Simulation summary

Formula, Space group, System, Method, Partial atomic volume of a single added Li atom [Å3], net cell magnetic moment change ΔM for one added Li atom [μ_B]
trigonal Sc4In2O9, P-3c1, lithium at an interstitial site (Li_i), DFT-r2SCAN, 8.0, 0.00
monoclinic ordered Hf0.5Zr0.5O2, P21/c, lithium at an interstitial site (Li_i), DFT-r2SCAN, 5.4, 0.00
YTa3N6, P21/m, interstitial Li, DFT-r2SCAN, 9.3, 0.00
monoclinic Mg2As2O7·2H2O, P21/c, lithium at an interstitial site (Li_i), DFT-r2SCAN, 12.1, 0.00